r2SCAN gives ordered Zr0.5Ti1.5BiP (No. 156) a 589 nm reflectivity of 46.42 %, a refractive index at 589 nm of 3.353, an extinction coefficient at 589 nm of 2.467, a refractive index at 193 nm of 1.451 and an extinction coefficient at 193 nm of 2.198.
PBEsol predicts that Ti3Nb3Pd2 (R32) has a 589 nm reflectivity of 70.03 %, a refractive index at 589 nm of 2.895, an extinction coefficient at 589 nm of 4.844, a refractive index at 193 nm of 1.021 and an extinction coefficient at 193 nm of 2.488.
PBEsol gives Cr3NiAl4 (No. 123) a 589 nm reflectivity of 51.45 %, a refractive index at 589 nm of 2.977, an extinction coefficient at 589 nm of 2.952, a refractive index at 193 nm of 2.406 and an extinction coefficient at 193 nm of 2.455.
PBEsol predicts that Pt4Ag3Sn (I4/mmm) has a 589 nm reflectivity of 57.30 %, a refractive index at 589 nm of 2.571, an extinction coefficient at 589 nm of 3.366 and an extinction coefficient at 193 nm of 1.698.